{"formula": "Ca2HgBr6", "sg": "No. 12", "case": "2D sheet, number of layers: 2", "xc": "DFT-LDA", "ionisation energy [eV]": 7.48}